DFT results

According to GGA-PBEsol, a vanadium atom occupying a Ti lattice site in ScHf2Zr4Ti [P4/mmm] (1 out of 4) has a cell parameter a of 4.403 Å, a c-axis length of 8.782 Å, an avg. dopant–NN distance (12 neighbors) of 3.064 Å and a ΔV/V (per-atom volumes) of -0.474 %.
According to rev-vdW-DF2, a Sb atom occupying a W lattice site in TaWSe4 [P-6m2] (1 out of 4) has an electronic DOS in a window of about ±0.4 eV centered on the Fermi energy of 0.524 states/eV per atom.
According to r²SCAN, the LaIrAs2(11-20) surface [R-3m] (t_film = 10.2 Å) has an electronic DOS in a window of about ±0.2 eV centered on the Fermi energy of 0.425 states/eV per atom.
According to r²SCAN, an Au atom occupying a Cd lattice site in AgCuCdSiTe4 [I-4] (1 out of 5) has a cell parameter a of 6.243 Å, a c-axis length of 12.07 Å, an avg. dopant–NN distance (4 neighbors) of 2.755 Å and a ΔV/V (per-atom volumes) of -0.939 %.
According to r²SCAN, WPd3 [Fmmm] has a cell parameter a of 5.448 Å, a cell parameter along the b axis of 5.454 Å, a c-axis length of 7.990 Å, a volumetric mass density of 14.07 g/cm^3, an average nearest-neighbor distance of 2.724 Å and an average bond length from Pd to its 12 closest atoms of 2.759 Å.
At the r²SCAN level, a neutral P-site vacancy (site 2 of 4) in In2GaP2As [Pm] (24-atom simulation cell) shows an average outward relaxation of the first-neighbor shell around the defect of -0.036 Å and a maximum change in position of a host atom of 0.479 Å.
According to GGA-PBEsol, Al substituting for Mn in HMnOCl [Cmc21] (1 in 8) has a substitution energy E_sub of -1.0 eV.
According to HSE06+D3(BJ), a Cl atom occupying a S lattice site (site 1 of 2) in In8TeS2Se5 [P3m1] (1 out of 6) (remark: doubtful: it includes the strain energy of another functional's geometry) has a substitution energy E_sub of 1.1 eV.
According to rVV10, TlGeF2Br [P21/m] has an average spacing between adjacent layers of 6.836 Å.
According to HSE, a neutral Pd vacancy (site 1 of 5) in ZrTiPd14 [P4/mmm] (32-atom cell) has an electronic DOS in a window of about ±0.4 eV centered on the Fermi energy of 0.638 states/eV per atom.
In the lab, ZnP2 (phase not stated) shows a formation enthalpy of -101.7 kJ/mol, or -0.3513 eV/atom (298 K). According to GGA-PBEsol, ZnP2 [Pna21] has a formation energy of -0.2 eV/atom.
At the LDA level, a B atom occupying a C lattice site in rhombohedral beta-CuCNS (1 out of 13) (remark: doubtful) shows a net spin magnetisation per cell of 0.000 Bohr magnetons and a highest spin magnetic moment among all atomic sites of 0.000 Bohr magnetons.